Calculated properties

Crystal & Case & Functional & Hydrogen–carbon distance for the bond that the reaction forms [Å] & Mayer bond order (MBO) of the H–C bond created during the reaction \\
\hline
product complex of the gas-phase protolysis MgCp2 + HCOOH → Mg(HCOO)Cp + CpH & singlet & ωB97X-D3(BJ) & 1.10 & 0.90 \\